First-principles data

Q: What does ωB97M-V/SMD//B3LYP-D4 give for the first intermediate in the aqueous cleavage of the Si-N bond of Si(NHSiH3)3-NH2 (a cluster model of silicon nitride) by water (helped by ethylenediamine) (3 further explicit waters, etchant at 1 mol/L, associative path; at this point: adduct)?
A: The Si-N Wiberg bond order (bond to the leaving group) is 0.60, the intrinsic atomic orbital charge on the central Si is 1.68 e, the intrinsic atomic orbital charge on the leaving N is -0.99 e and the Si-O Wiberg bond order (new bond) is 0.45.

Q: What does ωB97M-V/SMD//B3LYP-D4 give for the first transition state in the aqueous cleavage of the Si-N bond of Si(NH2)2-NH in the ring Si(NH2)2NH(SiH2NH) (a cluster model of silicon nitride) by water (3 further explicit waters, in pure water, associative path; at this point: Si-O forms and H transfer)?
A: The Si-N Wiberg bond order (bond to the leaving group) is 0.78, the intrinsic atomic orbital charge on the central Si is 1.74 e, the intrinsic atomic orbital charge on the leaving N is -1.20 e and the Si-O Wiberg bond order (forming bond) is 0.08.